Formula, System, Functional, Remark, Result
"RuCp2 adsorbed on bare Si0.5Ge0.5(100), with buckled dimers (p(2×2))", "adsorbed as the whole molecule, 0.82 per square nanometre", RPBE-D3//r2SCAN+rVV10, "the same calculation in r2SCAN+rVV10 missed its lab check; partly dissociated, with a bond stretched by over 18%; one random arrangement of the alloy", adsorption energy (negative if bound) -1.24 eV
SiF3CH3 adsorbate on the silicon-terminated (112) face of tetragonal-phase WSi2, -, optB88-vdW//rev-vdW-DF2, the same calculation in rev-vdW-DF2 missed its lab check, "adsorption energy (negative if bound) -0.38 eV; formation energy (against CH4(g), SiH4(g), HF(g) and H2(g)) -4.40 eV"
B2H6 adsorbed on freestanding graphene, "adsorbed as the whole molecule, 0.77 per square nanometre", RPBE-D3//r2SCAN+rVV10, not checked against measurements, adsorption energy (negative if bound) -0.25 eV
imidazole adsorbed on amorphous Al2O3 with 7.2 OH per nm², "adsorbed as the whole molecule, 0.90 per square nanometre", r2SCAN+rVV10, "not checked against measurements; one small patch, and a learned potential made the glass; the surface is metastable, as it has a lower form", adsorption energy (negative if bound) -1.55 eV
Ni(iPr-dad)2 adsorbed on Al/Ni-terminated NiAl(110) precovered with 12.2 Al per nm², "1.64 nm² cell, iPr-dad: 1,4-diisopropyl-1,4-diazabutadiene", r2SCAN+rVV10//rev-vdW-DF2, the same calculation in rev-vdW-DF2 missed its lab check on clean surfaces, adsorption energy (negative if bound) -1.24 eV
SiH3(NMe2) adsorbed on bare GaAs(110), "adsorbed as the whole molecule, 0.74 per square nanometre", RPBE-D3//r2SCAN+rVV10, the same calculation in r2SCAN+rVV10 missed its lab check, adsorption energy (negative if bound) -0.65 eV
"MoCl5 adsorbate on a dried a-SiO2 slab with strained, exposed Si and 1.4 free OH groups/nm²", "adsorbed as the whole molecule, 0.69 per square nanometre", ωB97M-V//r2SCAN+rVV10, "the same calculation in r2SCAN+rVV10 missed its lab check; one small patch, and a learned potential made the glass; the surface is metastable, as it has a lower form; at best metastable, as a reacted form is lower in r2SCAN+rVV10", adsorption energy (negative if bound) -0.96 eV
Al(CH3)Cl2 on Al-terminated γ-TiAl(110), -, optB88-vdW//rev-vdW-DF2, the same calculation in rev-vdW-DF2 missed its lab check, "adsorption energy (negative if bound) -1.73 eV; formation energy (against Al(s), CH4(g), HCl(g) and H2(g)) -3.51 eV"